First-principles data

* fluorine–indium neutral-atom pair in isolation, lowest-lying state found, measured from the free-atom dissociation limit: scalar-relativistic LDA (remark: not checked against measurements) two-body interaction energy at 1.1 Å separation 40.17 eV, two-body interaction energy at 1.2 Å separation 21.74 eV, two-body interaction energy at 1.3 Å separation 10.08 eV, two-body interaction energy at 1.4 Å separation 2.870 eV, two-body interaction energy at 1.5 Å separation -1.493 eV, two-body interaction energy at 1.6 Å separation -4.060 eV
* Si-terminated CoSi₂(111) slab with one Mo atom substituted for Si in its uppermost atomic plane, relaxed Mo position: off-site: RPBE on rescaled rev-vdW-DF2 geometries (remark: the same calculation in rev-vdW-DF2 missed its lab check on pure metals; the thin clean slab is slightly more stable with its upper planes slid) energy to replace one silicon atom with molybdenum using the elemental solids as reservoirs 0.69 eV, energy of the impurity at this site relative to the same kind of site 6.1 Å deep (negative means more stable here) 0.21 eV
* a polycrystalline CsCl-type NiAl interconnect line with a 0.5 nm nonconducting liner, trench twice as deep as wide, 295 K, diffuse walls, grains as long as the conductor is wide: r2SCAN + a Boltzmann-Landauer line model (remark: not checked against measurements; some of the line model's inputs missed their lab checks; the grain boundaries' resistance may not be converged; the grain boundaries' resistance may depend on the cell) resistance per length, 8 nm wide trench 2240 Ω/μm, resistance per length, 10 nm wide trench 1150 Ω/μm, resistance per length, 15 nm wide trench 363 Ω/μm, resistance per length, 20 nm wide trench 167 Ω/μm, resistance per length, 50 nm wide trench 16.6 Ω/μm
* Ti(CH3)2 adsorbed on N/Ti-terminated TiN(100): RPBE//rev-vdW-DF2 (remark: the same calculation in rev-vdW-DF2 missed its lab check) formation energy (reference species: Ti(s), CH₄(g), H₂(g)) 2.12 eV
* free-standing (100)-cut membrane of rutile-structured GeO₂ (P42/mnm) comprising 4 cationic layers, no adsorbates: r2SCAN+rVV10 (remark: not checked against measurements) average Bader charge per cation in cation layer 1 from each surface, both sides averaged 2.45 e, average Bader charge per cation in cation layer 2 from each surface, both sides averaged 2.58 e
* gaseous SiH3(OPh), name: (phenoxy)silane: PBE0-D3(BJ)//ωB97X-D3(BJ) (remark: not checked against measurements; the ion is at best metastable) AEA -0.55 eV, vertical detachment energy of the anion 1.44 eV
* solid Ru(C5Me5)(S2CNMe2)(CO), molecular crystal, space group P-1, 4 formula units per primitive cell: rev-vdW-DF2 average ruthenium–carbon bond length 2.171 Å, average ruthenium–sulfur bond length 2.409 Å, smallest intermolecular C–H separation 2.65 Å, smallest intermolecular O–H separation 2.41 Å, smallest intermolecular S–H separation 2.81 Å, smallest intermolecular Ru–C separation 4.27 Å
* bare Ru(0001), ordered monolayer of the phosphonic acid C11H25O3P (R-PO(OH)2 → RPO3H* + ½ H2, R = undecyl): optB88-vdW on rev-vdW-DF2 geometries (remark: not checked against measurements; a small difference, which magnifies errors) grafting energy per additional molecule between grafting densities of 3.17 and 3.97 nm⁻² (negative = favourable) -3.8 eV, grafting energy per additional molecule between grafting densities of 3.97 and 4.54 nm⁻² (negative = favourable) -3.8 eV
* the gas-phase dissociation TaHCl4 → TaHCl3 + Cl: B2GP-PLYP-D3(BJ)//ωB97X-D3(BJ) (remark: not checked against measurements) BDE at 0 K 4.05 eV
* an isolated pair of neutral B and Au atoms, lowest electronic state found, the interaction energy over the bare nuclei's repulsion: scalar-relativistic r2SCAN (remark: not checked against measurements) screening function at an interatomic distance of 0.2 Å 0.220, screening function at an interatomic distance of 0.25 Å 0.170, screening function at an interatomic distance of 0.3 Å 0.134, screening function at an interatomic distance of 0.35 Å 0.106, screening function at an interatomic distance of 0.4 Å 0.0844, screening function at an interatomic distance of 0.45 Å 0.0680
* Si3N4 (P63/m), β-Si3N4-type structure, in tension along [2-1-13], other stresses relaxed: PBEsol (remark: the same calculation in r2SCAN missed its lab check; the crystal gives way abruptly) ideal tensile strength (first maximum of the true stress) 39.5 GPa
* 3C-silicon carbide (F4̄3m), Se_C, [defect] = 1×10²⁰ cm⁻³, q = +2, ignoring scattering from mobile carriers: PBEsol (partly with r2SCAN force constants) + T-matrix and Boltzmann transport (remark: the same calculation in r2SCAN missed its lab check on dopants that give free carriers; the defect's scattering is probably a little low) mean phonon relaxation rate due to defect scattering at 2 THz 0.67 ns⁻¹, mean phonon relaxation rate due to defect scattering at 3 THz 5.8 ns⁻¹, mean phonon relaxation rate due to defect scattering at 4 THz 59 ns⁻¹, mean phonon relaxation rate due to defect scattering at 6 THz 160 ns⁻¹, mean phonon relaxation rate due to defect scattering at 8 THz 110 ns⁻¹, mean phonon relaxation rate due to defect scattering at 12 THz 110 ns⁻¹
* interstitial F in amorphous In-Ga-Zn oxide (In:Ga:Zn = 2:2:1), charge -1, as a fluoride ion, with F bonded to Zn at 1.96 Å, In at 2.10 Å: r2SCAN (remark: a learned potential made the glass) highest harmonic frequency from a partial Hessian of the defect atoms only 472 cm-1, AIM charge q(F) of that atom -0.80 e
* low-density non-crystalline InGaZnO₄ (mass density 5.53 g/cm³), Ga atom (bonded to 4 O; 3.77 Å from the defect) at interstitial H (charge +1; as a hydroxyl; nearest metals In at 2.5 Å, Zn at 2.6 Å, Zn at 2.8 Å, Ga at 2.9 Å and Zn at 3.2 Å): r2SCAN (remark: such values missed their lab check; a learned potential made the glass) ⁷¹Ga quadrupole coupling C_Q (eQV_zz/h) 22.4 MHz, quadrupole asymmetry parameter η 0.26
* fluorine–rubidium neutral-atom pair in isolation, lowest-lying state found, measured from the free-atom dissociation limit: scalar-relativistic Hartree-Fock (remark: not checked against measurements) two-body interaction energy at 0.15 Å separation 11008.0 eV, two-body interaction energy at 0.2 Å separation 6436.2 eV, two-body interaction energy at 0.25 Å separation 4108.5 eV, two-body interaction energy at 0.3 Å separation 2705.7 eV, two-body interaction energy at 0.35 Å separation 1843.4 eV, two-body interaction energy at 0.4 Å separation 1297.7 eV
* Pca2₁ ZrO₂ with 18.8% Gd on cation sites, compensated by vacancies on 4.69% of O sites, fully relaxed, one Zr₂₆Gd₆O₆₁ SQS, uniform switching through the tetragonal P4_2/nmc structure: HSE06 on r2SCAN+rVV10 geometries (remark: not checked against measurements; the polar phase is strongly distorted; a more distorted form of the stress-free polar phase is lower; the tetragonal structure is distorted; the reversed state isn't stable) barrier toward the tetragonal phase 7.2 meV per formula unit
* Cu₂O(100) with 5.6×10¹⁴ cm⁻² bridging OH (copper native oxide model), tetrakis(dimethylamido)hafnium adsorbed on a full inhibitor layer of acetic acid (bound by AcOH + OH* → C2H3O2* + H2O; 5.6 per nm²), 10 Pa gas pressure, 1.43 nm² cell: transition-state theory on rev-vdW-DF2//r2SCAN+rVV10 (remark: not checked against measurements; with estimated vibrations) log10 θ_mol,eq (fractional, non-reactive) at 250 °C -17.9
* gas-phase ion-pair formation e⁻ + SiMe3(NCO) → SiMe2(NCO)⁺ + CH3⁻ + e⁻: ωB97M-V//ωB97X-D3(BJ) (remark: not checked against measurements) thermochemical threshold Eth(0 K) 10.37 eV
* hydrogen-terminated silicon (110) with one Si-H bond per top-layer atom, etch step (*Si)(*SiH)2SiF + HF(g) → (*SiH)2SiF2 + *SiH (HF breaking the Si-Si back bond), simulation cell of 1.25 nm²: HSE06-D3(BJ)//r2SCAN+rVV10 with a CCSD(T) cluster correction (remark: r2SCAN+rVV10 missed its lab check on barriers) energy barrier from the adsorbed reactants to the transition state 2.05 eV, transition-state energy relative to the separated reactants 1.79 eV, back-reaction barrier 2.74 eV
* 0.25 ML O(fcc)/Ir(111)-(2×2), N atom (bonded to N and O) of intact adsorbed N2O, θ = 0.98 nm⁻²: PBEsol ΔSCF on r2SCAN+rVV10 geometries (remark: at best metastable, as a reacted form is lower) N 1s binding energy (referenced to the Fermi level, calibrated to one measured line) 402.87 eV
* a-In-Zn-O (cation ratio In:Zn = 1:3), O atom (bonded to 1 In and 3 Zn; 3.24 Å from the defect) at an O vacancy holding one H (charge +1; as H on metal; the missing O was bonded to 2 In and 2 Zn; nearest metals Zn at 1.8 Å, Zn at 2.3 Å, In at 2.5 Å, In at 2.6 Å and Zn at 2.8 Å): r2SCAN (remark: such values missed their lab check; a learned potential made the glass) ¹⁷O quadrupole coupling C_Q (eQV_zz/h) -1.74 MHz, quadrupole asymmetry parameter η 0.22
* a-In-Zn-O (cation ratio In:Zn = 1:5), O atom (bonded to 1 In and 3 Zn; 3.28 Å from the defect) at an O vacancy (charge +2; the missing O was bonded to 2 In and 2 Zn; nearest metals In at 1.8 Å, Zn at 2.2 Å, Zn at 2.5 Å, In at 2.9 Å and Zn at 3.2 Å): LAK on r2SCAN geometries (remark: such values missed their lab check; a learned potential made the glass) ¹⁷O quadrupole coupling C_Q (eQV_zz/h) 2.76 MHz
* Y:HfO₂, tetragonal P42/nmc, 6.25% cation-site substitution with 1.56% compensating and 1.56% additional uncompensated O-site vacancies, relaxed lattice parameters and positions (zero stress), one Hf₃₀Y₂O₆₂ SQS, no configurational averaging: r2SCAN+rVV10 (remark: the tetragonal cell is distorted, and is tetragonal only on average; the atoms moved further after the cell was relaxed, which leaves some stress) effective number of nearest neighbors of Y 7.6, mean bond length around Y 2.314 Å, effective number of nearest neighbors of Hf 6.5, mean bond length around Hf 2.129 Å, effective number of nearest neighbors of O 3.4, mean bond length around O 2.138 Å
* tetragonal rutile stannic oxide, Ta_Sn, defect charge +1, conc. 1E20 cm-3, w/o free-carrier scattering, directional avg.: r2SCAN + T-matrix and Boltzmann transport (remark: this method missed its lab check on dopants that give free carriers; the defect's scattering is probably a little low) phonon thermal conductivity degradation (T = 300 K) 21 %, extra thermal resistivity at T = 300 K 5.7 m K/kW